formula & system & method & defect formation energy at mid-gap under the most favorable growth conditions [eV] \\
\hline
zinc silicate-IV & point defect Au$_{Zn}$ & the study of a defect (r²SCAN, against HSE06's band edges) & 2.45 \\